DFT results

Formula	Symmetry	Functional	Remark	Excess enthalpy over a mechanical mixture of P4/mmm SrPbGe2O6 and P4/mmm SrPbSi2O6 [meV/atom]
SrPbSiGeO6	Pmmm	revTPSS	doubtful: it includes the strain energy of another functional's geometry	1.034